Simulation summary

crystal & symmetry & theory & theoretical electronic band gap [eV] \\
\hline
VNa$_2$O$_3$ & Pnma & HSE06 & 3.62 \\
Mg$_6$SiO$_8$ & Fm-3m & DD-r2SCANH & 8.95 \\
Al$_3$CaLiN$_4$ & I4$_1$/a & HSE06 & 4.27 \\
WSc$_6$O$_{12}$ & R-3 & DD-r2SCANH with spin-orbit coupling & 5.28 \\